{"formula": "monoclinic BaSr2CaSe4", "sg": "P2/m, monoclinic", "xc": "DFT-HSE06", "remark": "without LO-TO splitting", "highest phonon wavenumber at q = 0 (without LO–TO splitting) [1/cm]": 187}
{"formula": "tetragonal SrNb2Ir2", "sg": "I4/mmm, tetragonal", "xc": "DFT-PBEsol", "calculated E_gap [eV]": 0.00}
{"formula": "trigonal Ba2SrIn2", "sg": "P-3m1, trigonal", "xc": "r2SCAN+D4", "formation energy per atom [eV/atom]": -0.42}
{"formula": "tetragonal BaCd3Te4", "sg": "P4/mmm, tetragonal", "xc": "rev-vdW-DF2", "electronic density of states near the Fermi level (within about 0.2 eV) [states/eV per atom]": 0.460}
{"formula": "monoclinic SnSi4Ge2C", "sg": "Cm, monoclinic", "xc": "DFT-r2SCAN", "mean atomic volume [Å3/atom]": 19.2}
{"formula": "CaRhCoP2", "sg": "I-4m2", "case": "+4.5% shear strain between [110] and [001]", "xc": "DFT-r2SCAN", "remark": "without LO-TO splitting", "highest phonon wavenumber at q = 0 (without LO–TO splitting) [1/cm]": 366}
{"formula": "monoclinic InGaAl2P2Sb2", "sg": "P2, monoclinic", "case": "+2.4% equibiaxial strain in (001), other strain components zero", "xc": "DFT-HSE06", "remark": "without LO-TO splitting", "highest phonon wavenumber at q = 0 (without LO–TO splitting) [1/cm]": 357}
{"formula": "orthorhombic Mo3Cu", "sg": "Immm, orthorhombic", "xc": "EAM (force field)", "remark": "doubtful: it relaxed to a cell whose proportions differ from the given one's by over 8%", "polycrystalline shear modulus in the Voigt-Reuss-Hill approximation [GPa]": 94.83, "E_VRH [GPa]": 242.8, "Voigt-Reuss-Hill Poisson ratio ν_VRH": 0.280, "polycrystalline longitudinal sound velocity [km s⁻¹]": 5.685, "aggregate shear-wave velocity VS [km s⁻¹]": 3.142, "Debye temperature from elastic wave velocities [K]": 420.9}
{"formula": "CsRbCa2P2", "sg": "P4mm", "xc": "DFT (LDA)", "me* [mₑ]": 0.36}
{"formula": "tetragonal LaPt2Mg2", "sg": "P4/mmm, tetragonal", "xc": "MACE-MPA-0 (machine-learned potential)", "mean atomic volume [Å3/atom]": 21.5}
{"formula": "monoclinic WAlO4", "sg": "C2/m, monoclinic", "xc": "DFT-HSE06", "remark": "without LO-TO splitting", "highest phonon wavenumber at q = 0 (without LO–TO splitting) [1/cm]": 909}
{"formula": "TiSe2Cl2", "sg": "P-1", "xc": "HSE06+D3", "mean atomic volume [Å3/atom]": 23.7}
{"formula": "tetragonal Rb2ZnGeTe4", "sg": "I-42m, tetragonal", "xc": "DFT-r2SCAN", "mean atomic volume [Å3/atom]": 34.7}
{"formula": "CdZnPb2Sb4", "sg": "I-4", "xc": "DFT (LDA)", "mean atomic volume [Å3/atom]": 32.6}
{"formula": "tetragonal RhCu2Al", "sg": "I4/mmm, tetragonal", "xc": "DFT-r2SCAN", "electronic density of states near the Fermi level (within about 0.2 eV) [states/eV per atom]": 0.457, "Fermi-surface average of vF [10⁵ m/s]": 6.088, "direction-averaged Drude plasma frequency [eV]": 6.378, "in-plane Drude plasma frequency [eV]": 6.278, "ħω_p,c [eV]": 6.574, "direction-averaged ρλ [10⁻¹⁶ Ω m²]": 8.242}
{"formula": "rhombohedral KClF6", "sg": "R-3, rhombohedral", "case": "uniaxial strain ε = +0.75% along [11-20]", "xc": "MGGAC", "calculated smallest valence-to-conduction band gap at the same k-point [eV]": 3.677}
{"formula": "orthorhombic Ti3Mo3Si4", "sg": "Amm2, orthorhombic", "xc": "DFT-r2SCAN", "formation energy per atom [eV/atom]": -0.63}
{"formula": "rhombohedral Sc2InAl2N5", "sg": "R-3m, rhombohedral", "xc": "DFT-r2SCAN", "harmonic average of the effective mass of holes over crystal directions [mₑ]": 0.630}
{"formula": "tetragonal BeCd3Se4", "sg": "I-42m, tetragonal", "case": "with the lattice vectors of BeZn3Se4", "xc": "DFT-HSE06", "calculated E_gap [eV]": 2.52}
{"formula": "Cs4Sr4AsPBi2", "sg": "I4mm", "xc": "DFT-HSE06", "cell length a [angstrom]": 7.915, "unit-cell parameter c [angstrom]": 17.39, "D_calc [g cm⁻³]": 4.285, "average distance from each atom to its closest neighbor [angstrom]": 3.379}
{"formula": "WSi", "sg": "P213", "case": "on the lattice of CrSi", "xc": "DFT-HSE06", "lowest q = 0 optical phonon frequency ν_opt (minus sign if imaginary) [1/cm]": 129.3}
{"formula": "trigonal In2GaN3", "sg": "P-3m1, trigonal", "case": "under biaxial strain of -2% in the (0001) plane", "xc": "GFN1-xTB (tight binding)", "mean atomic volume [Å3/atom]": 12.8}
{"formula": "tetragonal Ag2CdSiTe4", "sg": "I-42m, tetragonal", "xc": "DFT-r2SCAN", "formation energy per atom [eV/atom]": -0.22}
{"formula": "tetragonal TaCoGe", "sg": "P4/nmm, tetragonal", "case": "uniaxial strain ε = -0.75% along [001]", "xc": "SevenNet-l3i5 (machine-learned potential)", "E_strain [meV atom⁻¹]": 0.380, "axial stress under uniaxial loading (tensile positive) [GPa]": -1.160}